| formula | symmetry | case | functional | remark | result |
|---|---|---|---|---|---|
| Mg$_{2}$CdHgTe$_{4}$ | Cm | biaxially strained by -0.75% in the (001) plane | RPBE | - | effective mass of electrons 0.11 m_e |
| ordered Ge$_{0.5}$Si$_{0.5}$O$_{2}$ | Cmmm | uniaxial strain ε = +0.5% along [100] | PBE | without LO-TO splitting | highest Γ-point phonon frequency 842 1/cm |